First-principles data

formula, space group, system, functional, remark, static dielectric constant
orthorhombic BeZn3S2Se2, #35, -0.5% biaxial strain in the (001) plane, r2SCAN meta-GGA, -, 9
Ga2AlAs3, P31m, -, DFT (PBEsol), doubtful, 14
trigonal SrSn2Te3, #164, -, DFT (PBEsol), doubtful, 67
monoclinic Ca2Sn3O8, #12, +2% uniaxial strain along [010], DFT (PBEsol), -, 10
cubic SiN2, #205, "+1.5% uniaxial strain along [110], other dimensions held", r²SCAN+D3(BJ), -, 11
triclinic InPS3Se, #1, -, N12, -, 9
Cu4Zn2Si2Se7S, Pm, -, DFT (PBEsol), doubtful, 11
monoclinic FrInS2, #15, -, DFT (PBEsol), -, 9